Calculated properties

We ran r2SCAN on Ca5Pt3 (I4/mcm) and found that its formation energy per atom is -0.9 eV per atom. We ran PBE on TiAsS (Immm) and found that its formation energy per atom is -1.0 eV per atom. When the bismuth molybdenum oxide Bi2MoO6 (Aea2) is calculated with r2SCAN, the formation energy per atom is -1.7 eV per atom. We ran HSE06 on defect chalcopyrite HgAl2Se4 (I-4) and found that its formation energy per atom is -0.8 eV per atom.